Computed values

We ran r2SCAN+rVV10 on triclinic C₁₃H₈N₄O in P1̄ and found that its E_f is 0.06 eV/atom. We ran r²SCAN on Cs3PaU2O9 in P-3m1 and found that its maximum sphere-projected spin moment is 0.94 μ_B. We ran r2SCAN+U+rVV10 on orthorhombic CH₇ClCuN₂O₆ in Pnma and found that its total magnetic moment per atom is 0.00 Bohr magnetons per atom. When monoclinic C₈H₁₅Cl₃HgN₂ in Cc is calculated with r2SCAN+rVV10 shifted to the HSE06 gap, the direct optical absorption onset E_onset at 1 μm⁻¹ is 4.49 eV, the calculated absorption edge offset above Eg is 0.02 eV, the direct optical absorption onset E_onset at 10 μm⁻¹ is 4.85 eV, the coefficient of direct absorption for 589 nm light is 0.00 per μm and the maximum theoretical PV efficiency for a 0.5-micrometer-thick absorber (direct absorption only) is 0.0 %. We ran r2SCAN+SOC on BaGaAlS4 in P4/nbm and found that its spin splitting ΔEVB is 0.00 meV, its spin-splitting parameter α of the valence band is 0.00 eV Å, its spin-orbit-induced spin splitting in the conduction band is 0.00 meV and its spin-splitting parameter α of the conduction band is 0.00 eV Å. We ran r2SCAN shifted to the HSE06 gap on orthorhombic NbTlB₂O₆ in Pna2₁ and found that its long-wavelength index of refraction is 1.94, its optical dielectric constant is 3.75, its RI at 589 nm is 1.98, its long-wavelength Δn is 0.019, its Δn at 589 nm is 0.023 and its Abbe no. is 27. We ran r²SCAN on orthorhombic Ga₄Cu₃Sc₂ in Cmce and found that its real dielectric function ε1(633 nm) is -8.0 and its imaginary part of the dielectric constant at a wavelength of 633 nm is 16. When tetragonal Al₂GaNi₃ in P4/mmm is calculated with r²SCAN, the V/N is 11.8 A^3/atom. When tetragonal Ir₄TiCa₂Ge₃ in P4̄m2 is calculated with r²SCAN, the (ρλ)_max (worst transport axis) is 69.4 ×10⁻¹⁶ Ω m². We ran r²SCAN on orthorhombic VBaTlO₄ in Pnma and found that its thallium 6s occupation number per atom is 1.9, its Tl 6s-band center vs. VBM (occupied states) is -2.81 eV, its thallium 6p occupation number per atom is 0.6, its Tl 6p-band center vs. VBM (occupied states) is -2.30 eV, its barium 5p occupation number per atom is 5.9 and its Ba 5p-band center vs. VBM (occupied states) is -10.22 eV. We ran r²SCAN on tetragonal AgLaCa₂F₈ in I4/mmm and found that its distance between the nearest calcium and fluorine atoms is 2.38 Å, its distance between the nearest lanthanum and fluorine atoms is 2.42 Å and its distance between the nearest silver and fluorine atoms is 2.52 Å. We ran r²SCAN on orthorhombic Cu₄Sc₃Ge₂Si₂ in Immm (remark: metallic, and in good metals electrons carry most of the heat) and found that its electronic part of the thermal conductivity at 300 K derived from the electrical resistivity via the W–F law is 46 W/m·K, its Pugh's ratio B/G is 1.47, its longitudinal elastic wave velocity (vl) is 6.36 km/s, its sound velocity vT (shear mode) is 3.80 km/s, its vm is 4.21 km/s, its θ_Debye is 505 K and its minimum lattice thermal conductivity is 1.3 W/m·K.